crystal  space group  case  functional  result
Bi3GeVMoO12  P1  -  DFT-r2SCAN  mass density 7.13 g/cm³; E_compound − E_competing phases 22 meV atom⁻¹
Ba35HgO36  P3m1  -  DFT-r2SCAN  atomic volume 20 Å3/atom
ordered WSe0.5S1.5  Pbcm  -  r²SCAN+rVV10  calculated bandgap energy 1.1 eV
BaSrW2O8  I-4  -  DD-r²SCANH with spin-orbit coupling  calculated bandgap energy 7.6 eV
Ba18AgN6F17  P1  -  r²SCANh  magnetization M 0.0 μB per atom
Mo7C6  Imm2  -  DFT-PBEsol  ΔEf -0.1 eV/atom
Y2ScAlO6  P21/c  -  DFT-HSE06  atomic volume 11 Å3/atom
Sc4Co2GaGe  P4/mmm  (112) slab  DFT-r2SCAN  work function Φ 3.9 eV
Co2HfGe  P63/mmc  -  DFT-r2SCAN  G 94 GPa; Young's modulus 236 GPa
Ti3PtCuAl10  P4/mmm  -  DFT-r2SCAN  atomic volume 16 Å3/atom
UHf23CO23N16  Pm  (101) slab  DFT-r2SCAN  specific surface energy 1.3 J m⁻²
LuAl26B54  R-3m  -  DFT-PBEsol  atomic volume 9 Å3/atom